DFT results

Compound  Symmetry  System  Theory  Electronic DOS in a window of about ±0.4 eV centered on the Fermi energy [states/eV per atom]
PtTe  R-3m  Re substituting for Pt, 1 in 14  HSE06  0.378
V5Al2C3  R-3m  neutral missing aluminum atom, 40-site supercell  HSE06  0.415
HgSbP  P3m1  -  BLYP  0.299
CaIn2Bi  P4/mmm  neutral missing indium atom, 32-site supercell  HSE06  0.387